Simulation summary

crystal & symmetry & system & functional & remark & result \\
\hline
Al2Ga2N2PAs & Amm2 & 1 + 1 superlattice & MS1 & doubtful & index of refraction at 193 nm 2.385 \\
AgAu2InBi2 & P-4m2 & - & PBEsol & doubtful: two programs disagree under PBEsol & index of refraction at 193 nm 0.955 \\
TaNbZn$_{4}$Tl$_{2}$ & No. 123 & 1 + 1 superlattice & PBEsol & - & index of refraction at 193 nm 1.050; imaginary part of the refractive index at 193 nm 3.129 \\